Crystal  System  Method  Remark  Result
amorphous In-Ga oxide (In:Ga = 1:5)  Ga atom (bonded to 4 O; 3.35 Å from the defect) at an O vacancy (charge +2; the missing O was bonded to 3 Ga; nearest metals Ga at 1.9 Å, Ga at 2.2 Å, Ga at 2.8 Å, Ga at 3.0 Å and Ga at 3.3 Å)  r2SCAN  such values missed their lab check; a learned potential made the glass; includes a lasting rearrangement of the glass  quadrupole coupling C_Q of ⁷¹Ga -25.3 MHz; field-gradient asymmetry η 0.59
a-InGaO (In:Ga = 1:2)  Ga atom (bonded to 5 O; to 4 O without the defect; 3.21 Å from the defect) at an O vacancy (charge 0; the missing O was bonded to 3 Ga; nearest metals Ga at 1.5 Å, Ga at 1.5 Å, Ga at 2.4 Å, Ga at 3.0 Å and Ga at 3.0 Å)  r2SCAN  such values missed their lab check; a learned potential made the glass  quadrupole coupling C_Q of ⁷¹Ga -20.1 MHz; field-gradient asymmetry η 0.26
a-GaZnO (Ga:Zn = 2:1)  Ga atom (bonded to 4 O; 3.88 Å from the defect) at an O vacancy holding two H (charge +2; as one H on metal and a hydroxyl; the missing O was bonded to 2 Ga and 1 Zn; nearest metals Zn at 1.7 Å, Ga at 1.8 Å, Ga at 3.1 Å, Ga at 3.3 Å and Ga at 3.3 Å)  r2SCAN  such values missed their lab check; a learned potential made the glass; includes a lasting rearrangement of the glass  quadrupole coupling C_Q of ⁷¹Ga 12.9 MHz; field-gradient asymmetry η 0.86
a-GaZnO (Ga:Zn = 5:1)  Ga atom (bonded to 4 O; 2.89 Å from the defect) at an O vacancy (charge +2; the missing O was bonded to 3 Ga; nearest metals Ga at 1.7 Å, Ga at 2.4 Å, Ga at 2.7 Å, Ga at 2.9 Å and Ga at 3.2 Å)  r2SCAN  such values missed their lab check; a learned potential made the glass  quadrupole coupling C_Q of ⁷¹Ga 27.9 MHz; field-gradient asymmetry η 0.45
amorphous 1:4:1 indium-gallium-zinc oxide  Ga atom (bonded to 6 O; 3.79 Å from the defect) at an O vacancy (charge +2; the missing O was bonded to 3 In and 1 Ga; nearest metals In at 2.4 Å, In at 2.5 Å, In at 2.5 Å, Ga at 2.5 Å and Ga at 3.2 Å)  LAK on r2SCAN geometries  such values missed their lab check; a learned potential made the glass; includes a lasting rearrangement of the glass  quadrupole coupling C_Q of ⁷¹Ga -6.5 MHz
glassy Ga2O3  Ga atom (bonded to 6 O at 1.92 to 2.15 Å), melt-quench model no. 7, without defects  HSE06 on r2SCAN geometries  such values missed their lab check; a learned potential made the glass  quadrupole coupling C_Q of ⁷¹Ga 18.8 MHz
amorphous Ga-Zn oxide (Ga:Zn = 1:1)  Ga atom (bonded to 4 O; 3.46 Å from the defect) at an O vacancy holding two H (charge +2; as one H on metal and a hydroxyl; the missing O was bonded to 2 Ga and 1 Zn; nearest metals Ga at 1.5 Å, Zn at 2.4 Å, Ga at 2.5 Å, Zn at 3.1 Å and Zn at 3.3 Å)  r2SCAN  such values missed their lab check; a learned potential made the glass  quadrupole coupling C_Q of ⁷¹Ga -13.1 MHz; field-gradient asymmetry η 0.17
amorphous 1:2:1 indium-gallium-zinc oxide  Ga atom (bonded to 4 O; 2.92 Å from the defect) at interstitial H (charge +1; as a hydroxyl; nearest metals Zn at 2.3 Å, In at 2.4 Å, Ga at 2.6 Å, In at 2.6 Å and Ga at 2.8 Å)  r2SCAN  such values missed their lab check; a learned potential made the glass  quadrupole coupling C_Q of ⁷¹Ga 14.4 MHz; field-gradient asymmetry η 0.54